Si DB backed by three N atoms near the interface of Si$_{3}$N$_{4}$ with the polar faces of Al$_{0.25}$Ga$_{0.75}$N, 1.0 Å into amorphous Si$_{3}$N$_{4}$ from interface 2 (N face, (000$\bar{1}$), of Al$_{0.25}$Ga$_{0.75}$N) / HSE (remark: one site in one model; this method missed its lab check) / defect level above the Al$_{0.25}$Ga$_{0.75}$N VBM for a change of charge from 0 to -1 with atoms frozen in the initial-state geometry 4.48 eV / reorganization energy in the final charge state, q = 0 → -1 1.04 eV / defect level above the Al$_{0.25}$Ga$_{0.75}$N VBM for a change of charge from -1 to 0 with atoms frozen in the initial-state geometry 2.19 eV / reorganization energy in the final charge state, q = -1 → 0 1.25 eV / ΔQ (0/-1) 2.3 amu^½ Å